HSE06+D3 gives lead tetrachloride [I-42m] (at a pressure of 4.5 GPa) (remark: without LO-TO splitting) a maximum zone-center phonon frequency (no LO-TO splitting) of 363 cm⁻¹. PBEsol predicts that Mg4AuAg2 [R-3m] (remark: without LO-TO splitting) has a maximum zone-center phonon frequency (no LO-TO splitting) of 267 cm⁻¹.